r2SCAN+rVV10 gives AuAlTe2 [I-42d] a formation energy of -0.30 eV/atom.